Compound & System & Method & Remark & Result \\
\hline
gas-phase dissociation MoCl(PMe3) → MoCl + PMe3 & - & ωB97M-V//ωB97X-D3(BJ) & not checked against measurements & bond dissociation energy at 0 K 1.59 eV \\
Co on the Si site at the coincidence interface between B20 CoSi(001) and Ti-terminated TiN(111) & Γ = 1/1.15 nm⁻² (antisite atoms), 6:15 surface-cell registry, azimuthal rotation 0°, TiN strained 1.5% and -2.4% & RPBE & the same calculation in r2SCAN missed its lab check; an idealized interface, with no sites tried inside the TiN; the interface was relaxed in a higher electronic state; the conductor would break within itself first & negative of the Rice–Wang embrittling potency for an antisite atom on the TiN fracture surface 1.65 eV \\